First-principles data

rhombohedral Ca2 Mg3 Rh1 (R-3m) / DFT (r2SCAN) / plasma frequency 3.17 eV / rms Fermi velocity 5.69 ×10⁵ m/s / resistivity times mean free path 30.6 ×10⁻¹⁶ Ω m² / lowest plasma frequency 3.01 eV / highest plasma frequency 3.24 eV / resistivity times mean free path along best axis 29.6 ×10⁻¹⁶ Ω m²
cubic Al1 Cr1 Ni1 Ru1 (F-43m) / DFT (r2SCAN) / theoretical band gap 0.00 eV
Y6Ge3Se2S (C2/m) / DFT (r2SCAN) / absorption of a small sphere in water (400 to 700 nm) 15 μm²/μm³ / absorption of a small sphere in water (700 to 1350 nm) 6.5 μm²/μm³
orthorhombic As2 Ge1 Hf3 (Immm) / DFT (r2SCAN) / energy of formation -0.96 eV/atom
wolframite-type MnReO4 (P2/c) / r²SCAN+U / electrons per atom (filled shells, Mn 3d) 5.1 / band centre from the valence band top (filled shells, Mn 3d) -3.56 eV / electrons per atom (filled shells, Re 5d) 4.1 / band centre from the valence band top (filled shells, Re 5d) -5.94 eV / electrons per atom (filled shells, O 2p) 4.9 / band centre from the valence band top (filled shells, O 2p) -5.23 eV
hexagonal Ni4 Pt1 Ti1 (P6/mmm) / DFT (r2SCAN) / interband ε2 (0.5 eV) 58 / interband ε2 (0.75 eV) 71 / interband ε2 (1 eV) 55 / interband ε2 (1.25 eV) 53 / interband ε2 (1.5 eV) 37 / interband ε2 (2 eV) 40
SrCaSn6 (R-3m) / DFT (r2SCAN) / unscreened plasma energy of free electrons 3.37 eV / least unscreened plasma energy over polarisations 3.32 eV / lowest plasmon 12.72 eV / plasmonic quality −ε1/ε2 at 633 nm 0.62 / sunlight absorbed by an opaque piece 29 % / daylight through a 10 nm film 16 %
orthorhombic Co1 Hf2 Sc1 (Pnma) / DFT (r2SCAN) / energy of formation -0.12 eV/atom
triclinic C12H30N2O14 (P-1) / r²SCAN+rVV10 / electrons per atom (filled shells, N 2p) 1.9 / band centre from the valence band top (filled shells, N 2p) -8.31 eV
monoclinic Ba1 Fe2 I8 (C2/m) / r²SCAN+U+rVV10 / hole mass (along b) 0.98 m_e / hole mass (at 4° from c) 3.2 m_e / hole mass (at 4° from the normal to the bc plane) 5.8 m_e
rhombohedral Br8 Cs6 Zn1 (R-3) / r²SCAN+rVV10 shifted to the HSE06 gap / refractive index at long wavelengths 1.72 / electronic permittivity 2.97 / refractive index at 589 nm 1.76 / birefringence at long wavelengths 0.001 / birefringence at 589 nm 0.001 / Abbe number 33
rhombohedral Ge1 In1 Se1 (R-3m) / r²SCAN+rVV10 / field gradient Vzz (In) -12.0 ×10²¹ V/m² / field gradient's asymmetry (In) 0.00 / quadrupole coupling size (In) 225 MHz / highest NQR line (In) 37.5 MHz / field gradient Vzz (Ge) -1.01 ×10²¹ V/m² / field gradient's asymmetry (Ge) 0.00
monoclinic C6H8FeN8O2S2 (C2/c) / r²SCAN+rVV10 / electrons per atom (filled shells, N 2p) 2.9 / band centre from the valence band top (filled shells, N 2p) -6.15 eV / electrons per atom (filled shells, H 1s) 0.4 / band centre from the valence band top (filled shells, H 1s) -9.51 eV / electrons per atom (filled shells, S 3p) 4.4 / band centre from the valence band top (filled shells, S 3p) -3.61 eV
orthorhombic Mn6 Mo1 Ti5 (Immm) / DFT (r2SCAN) / theoretical band gap 0.00 eV
monoclinic Ag1 Cu2 F4 (C2/c) / r²SCAN+U / net moment 0.00 μB/atom
tetragonal Ge1 Ni1 Ta1 (P4/nmm) / DFT (r2SCAN) / states at the Fermi level 0.46 per eV per atom
Na3Cu(NO3)(P2O7)·3H2O (P21/m) / DFT (r2SCAN) / gap slope with pressure 4.8 meV/GPa / theoretical gap slope with log volume -0.16 eV / theoretical least direct gap slope with log volume -0.17 eV / hydrostatic bulk modulus 32.4 GPa
trigonal Pt3 Ti1 Zn2 (P-3m1) / DFT (r2SCAN) / width of hyperbolic range 0.00 eV / mean interband ε2 from 800 to 2500 nm 40
monoclinic Na3 Np1 S6 V2 (C2/m) / DFT (r2SCAN) / theoretical band gap 0.30 eV
orthorhombic Li1 Mo1 O4 Si1 (Cmcm) / r²SCAN+U / mean electron mass 1.30 m_e
orthorhombic O7 Sb1 Tb3 (Cmcm) / DFT (r2SCAN) / nearest neighbours (Sb–O) 1.97 Å / nearest neighbours (Tb–O) 2.21 Å
cubic Ni7 Sc6 Zn16 (Fm-3m) / DFT (r2SCAN) / states at the Fermi level per eV per atom of its element (Sc 3d) 1.08 / states at the Fermi level per eV per atom of its element (Ni 3d) 0.57 / states at the Fermi level per eV per atom of its element (Zn 3d) 0.012
orthorhombic Al5 Ca2 Cu3 (Ibam) / DFT (r2SCAN) / field gradient Vzz (Ca) 1.20 ×10²¹ V/m² / field gradient's asymmetry (Ca) 0.07 / quadrupole coupling size (Ca) 1.18 MHz / highest NQR line (Ca) 0.253 MHz
monoclinic Au2 Ba3 Sn4 (C2/m) / DFT (r2SCAN) / nearest neighbours (Au–Sn) 2.70 Å / nearest neighbours (Ba–Sn) 3.66 Å
YInTe2 (Amm2) / r²SCAN+rVV10 / electrons per atom (filled shells, Y 4d) 2.0 / electrons per atom (filled shells, In 5s) 1.4 / band centre from the valence band top (filled shells, In 5s) -5.27 eV / electrons per atom (filled shells, In 5p) 1.7 / electrons per atom (filled shells, Te 5s) 1.7 / band centre from the valence band top (filled shells, Te 5s) -11.89 eV
CrRuIrGa (F-43m) / hybrid DFT (HSE06) / theoretical band gap 0.39 eV
tetragonal Ge4 Sn1 Sr2 Zn3 (P-4m2) / DFT (r2SCAN) / volume 22.0 Å³/atom
YCuHfS4 (Imma) / DFT (r2SCAN) / electron density of states mass 0.24 m_e / effective density of conduction states at 300 K 3e+18 per cm³ / distance to the next conduction band 0.48 eV / hole mass 0.57 m_e / hole density of states mass 0.72 m_e / effective density of valence states at 300 K 1.5e+19 per cm³
orthorhombic Mn1 Ru5 Ti6 (Immm) / DFT (r2SCAN) / net moment 0.00 μB/atom
rhombohedral F6 Ge1 Pb1 (R-3) / DFT (r2SCAN) / nearest neighbours (Ge–F) 1.80 Å / nearest neighbours (Pb–F) 2.49 Å
orthorhombic Ca3 Cu6 Ga5 (Immm) / DFT (r2SCAN) / colour CIELAB (L*) 83 / colour CIELAB (a*) -3 / colour CIELAB (b*) 8 / colour CIELAB (C*) 9
Ti2Rh2Cu2InAl (P-4m2) / DFT (r2SCAN) / field gradient Vzz (Rh) -2.06 ×10²¹ V/m² / field gradient's asymmetry (Rh) 0.23 / field gradient Vzz (Cu) -0.52 ×10²¹ V/m² / field gradient's asymmetry (Cu) 0.82 / quadrupole coupling size (Cu) 2.75 MHz / highest NQR line (Cu) 1.52 MHz